Q: What does DFT (r2SCAN) give for In2CoSi2 (space group C2/m, no. 12)?
A: The net magnetic moment μ is 0.00 Bohr magnetons per atom.

Q: What does DFT (r2SCAN) give for NiNb4Ge (space group P4/mcc, no. 124)?
A: The net magnetic moment μ is 0.00 Bohr magnetons per atom.